Simulation summary

[RPBE//rev-vdW-DF2] the reaction Ru(cymene)(tmm)* → Ru(cymene)* + tmm* on Ru(0001) precovered with 5.0 O per nm², 1.59 nm² cell, cymene: p-cymene, tmm: trimethylenemethane (remark: the path may rise further; any barrier to entering the layer is left out; only an estimate, as no saddle converged): ETS relative to the gas-phase reactant = 2.01 eV
[RPBE//rev-vdW-DF2] reaction Rh(acac)(cod)* → Rh(cyclo[CH2CH2CHCHCH2CHCHCH])(acac)* + H* on Rh(211) precovered with 11.2 H per nm², 1.78 nm² cell, acac: acetylacetonate, cod: 1,5-cyclooctadiene (remark: any barrier to entering the layer is left out): ETS relative to the gas-phase reactant = 2.05 eV
[r²SCAN+rVV10//rev-vdW-DF2] dissociation of adsorbed H₂O to adsorbed OH and H on Ir(111) with 3.1 preadsorbed acetylacetonate ligands per nm², 1.61 nm² cell, acac: acetylacetonate (remark: the same calculation in rev-vdW-DF2 missed its lab check on clean surfaces' barriers; the layer has a lower arrangement that the search missed; the barrier may be too high, as the path starts above the reactants' lowest state; counts from the reactant's rearranged layer; the top may be too high, as its layer is in a higher form than the reactant's; the search may have missed a lower arrangement of the layer; any barrier to entering the layer is left out): ETS relative to the gas-phase reactant = -0.13 eV
[optB88-vdW//rev-vdW-DF2] *BH₃ → *BH₂ + *H on (CH₃)₃CN*-precovered Mo(321), 3.0 (CH₃)₃CN* nm⁻², cell cross-section 1.67 nm^2 (remark: the same calculation in rev-vdW-DF2 missed its lab check on clean surfaces' barriers; the layer has a lower arrangement that the search missed; counts from the reactant's rearranged layer; the search may have missed a lower arrangement of the layer; any barrier to entering the layer is left out): ETS relative to the gas-phase reactant = -2.86 eV
[r²SCAN+rVV10//rev-vdW-DF2] reaction Mo(C6H6)2* → Mo(cyclo[CCHCHCHCHCH])(C6H6)* + H* on Si-terminated tetragonal MoSi2(112) precovered with 19.4 Mo per nm², cell cross-section 1.65 nm^2 (remark: the same calculation in rev-vdW-DF2 missed its lab check on clean surfaces' barriers; the barrier may be far too high, as the path may not begin at the reactant's lowest pose; the surface itself rearranges): ETS relative to the gas-phase reactant = -5.53 eV